monoclinic HfO2, substitutional N on the O site adjacent to substitutional Sn on the Hf site; hybrid DFT (HSE06) (remark: some electrons of N_O–Sn_Hf(-3) may be the host's own); net spin moment (charge -3): 0 μB
AgI3O8 (Pnc2), Ag vacancy, site 2a at 0 0 0, in equilibrium with the phases into which the crystal would decompose; r2SCAN with HSE06 band edges (remark: further charges may be stable); formation energy with Fermi level at valence band top (charge 0): 0.85 eV; formation energy with Fermi level at valence band top (charge -1): 1.79 eV
trigonal In1 La1 O6 W1 (P-31c), (10-12) surface, terminated by O over 2 O, from the bulk band edges; hybrid DFT (HSE06); electron affinity: 3.75 eV
beta-Ga2O3 (C2/m), substitutional Al on the Ga site adjacent to substitutional Ti on the Ga site; hybrid DFT (HSE06); net spin moment (charge +1): 0 μB; net spin moment (charge 0): 1 μB